Sc substituted at Al sites of the Al3Sc(111)/wurtzite AlN(000-1) coincidence interface, N-terminated on the AlN side, in place of the most compressed Al, antisite density 1 per 1.16 nm², commensurate at 4:13 surface cells, rotated through 13.9°, AlN lattice strained by 3.2% and 3.2% / r2SCAN (remark: not checked against measurements; an idealized interface, with no sites tried inside the AlN) / segregation energy relative to a substitutional site in bulk Al3Sc (negative = favorable segregation): -0.46 eV